{"compound": "rutile chromium(IV) oxide", "space_group": "P4_2/mnm, tetragonal", "system": "substitutional Al impurity at the Cr site (Al_Cr), 1-in-8 replacement", "method": "DFT (r2SCAN)", "density of states within about 0.4 eV of the Fermi level [states/eV per atom]": 0.281, "spin polarisation near the Fermi level [%]": 99.89, "net spin moment of the cell [μB]": 13, "largest spin moment on one atom [μB]": 2.218}
{"compound": "TaHfSe4", "system": "substitutional Cl impurity at the Se site (Cl_Se) (next to 1 Hf and 2 Ta) in a sheet, 4.17% Cl doping", "method": "DFT-PBE", "density of states within about 0.4 eV of the Fermi level [states/eV per atom]": 0.302}
{"compound": "SnAgNi2", "space_group": "R-3m, rhombohedral", "system": "substitutional Cu impurity at the Ag site (Cu_Ag), 12.5% Cu doping, +1.6% biaxial strain in the (111) plane", "method": "DFT-PBEsol", "density of states within about 0.4 eV of the Fermi level [states/eV per atom]": 0.597}
{"compound": "tellurium", "space_group": "P4/mmm, tetragonal", "method": "LDA (VWN)", "density of states within about 0.4 eV of the Fermi level [states/eV per atom]": 0.575}
{"compound": "Tl2Au", "space_group": "I4/mcm, tetragonal", "system": "neutral Au monovacancy (V_Au), cell size N_atoms = 24", "method": "DFT (r2SCAN)", "density of states within about 0.4 eV of the Fermi level [states/eV per atom]": 0.442}
{"compound": "CuSn3O4", "space_group": "P4mm, tetragonal", "system": "substitutional Al impurity at the Cu site (Al_Cu), 1-in-4 replacement", "method": "DFT (LDA)", "density of states within about 0.4 eV of the Fermi level [states/eV per atom]": 0.156}
{"compound": "PbNi4CaSi2", "space_group": "P-6m2, hexagonal", "method": "DFT-PBEsol", "density of states within about 0.4 eV of the Fermi level [states/eV per atom]": 0.590}
{"compound": "ZrHf2CN2", "space_group": "P3m1, trigonal", "method": "DFT-PBEsol", "density of states within about 0.4 eV of the Fermi level [states/eV per atom]": 0.277}
{"compound": "In2SbBi", "space_group": "P4mm", "method": "PBEsol+D3", "remark": "doubtful", "density of states within about 0.4 eV of the Fermi level [states/eV per atom]": 0.277}
{"compound": "Al2NiCo", "space_group": "P2/m, monoclinic", "system": "substitutional Cu impurity at the Ni site (Cu_Ni), 25% Cu doping", "method": "DFT-PBE", "density of states within about 0.4 eV of the Fermi level [states/eV per atom]": 0.705, "spin polarisation near the Fermi level [%]": -31.35, "net spin moment of the cell [μB]": 2.704, "largest spin moment on one atom [μB]": 0.654}
{"compound": "SnGe7C4", "space_group": "P3m1", "system": "P substituting for C (site 3 of 4), 8.33% P", "method": "GFN1-xTB (tight binding)", "density of states within about 0.4 eV of the Fermi level [states/eV per atom]": 0.096}
{"compound": "GaInNAs", "space_group": "R3m, rhombohedral", "system": "neutral Ga-on-In antisite defect (Ga_In), cell size N_atoms = 28", "method": "RPBE", "density of states within about 0.4 eV of the Fermi level [states/eV per atom]": 0.093}
{"compound": "CuCs2F6", "space_group": "Fm-3m, cubic", "system": "substitutional Rb impurity at the Cs site (Rb_Cs), 25% Rb doping", "method": "DFT (LDA)", "remark": "doubtful: the average over energy may be far from the value at the Fermi level itself, and can even change the other way", "density of states within about 0.4 eV of the Fermi level [states/eV per atom]": 0.321, "spin polarisation near the Fermi level [%]": 92.65}
{"compound": "Ag3Pb", "space_group": "Fm-3m", "method": "DFT (r2SCAN)", "density of states within about 0.4 eV of the Fermi level [states/eV per atom]": 0.231}
{"compound": "Co3CrNb2", "space_group": "P6_3/mmc, hexagonal", "method": "LAK", "density of states within about 0.4 eV of the Fermi level [states/eV per atom]": 1.040}
{"compound": "Ag5Zn3", "space_group": "Amm2, orthorhombic", "method": "DFT (r2SCAN)", "density of states within about 0.4 eV of the Fermi level [states/eV per atom]": 0.266}